Calculated properties

alpha-ThSi2-type LaSi2 | r2SCAN | width of hyperbolic range: 0.00 eV | mean interband ε2 from 800 to 2500 nm: 30
Au3In4MgSr2 (P-4m2, No. 115) | r2SCAN | width of hyperbolic range: 0.00 eV | mean interband ε2 from 800 to 2500 nm: 23
Pd3ScY2 (P-3m1, No. 164) | r2SCAN | width of hyperbolic range: 0.00 eV | mean interband ε2 from 800 to 2500 nm: 9.9
Cr4LaN4 (I4/m, No. 87) | r2SCAN | width of hyperbolic range: 0.28 eV | mean interband ε2 from 800 to 2500 nm: 17
LaZnIn2 (Cmcm) | r2SCAN | width of hyperbolic range: 0.00 eV | mean interband ε2 from 800 to 2500 nm: 41
CuGa4Y2Zn3 (P-4m2, No. 115) | r2SCAN | width of hyperbolic range: 0.00 eV | mean interband ε2 from 800 to 2500 nm: 30
Al10Ni2Y (Cmcm, No. 63) | r2SCAN | width of hyperbolic range: 0.00 eV | mean interband ε2 from 800 to 2500 nm: 69
Ga3Ti4 (P6/mmm, No. 191) | r2SCAN | width of hyperbolic range: 0.00 eV | mean interband ε2 from 800 to 2500 nm: 46
GaMg4Sn (C2/m, No. 12) | r2SCAN | width of hyperbolic range: 0.00 eV | mean interband ε2 from 800 to 2500 nm: 47
MgNi3Sc2 (P4/mmm, No. 123) | r2SCAN | width of hyperbolic range: 0.00 eV | mean interband ε2 from 800 to 2500 nm: 20
Rh7Si2Sr3 (R-3m, No. 166) | r2SCAN | width of hyperbolic range: 0.00 eV | mean interband ε2 from 800 to 2500 nm: 54
Au3GeY4 (Pmm2, No. 25) | r2SCAN | width of hyperbolic range: 0.00 eV | mean interband ε2 from 800 to 2500 nm: 33
AgSrZn11 (C2/m, No. 12) | r2SCAN | width of hyperbolic range: 0.00 eV | mean interband ε2 from 800 to 2500 nm: 55
Ca3Cu3Zn (Cmcm, No. 63) | r2SCAN | width of hyperbolic range: 0.00 eV | mean interband ε2 from 800 to 2500 nm: 47
Mg2Rh3Y (P-3m1, No. 164) | r2SCAN | width of hyperbolic range: 0.00 eV | mean interband ε2 from 800 to 2500 nm: 34
Ca3In3Mg2 (Immm, No. 71) | r2SCAN | width of hyperbolic range: 0.00 eV | mean interband ε2 from 800 to 2500 nm: 39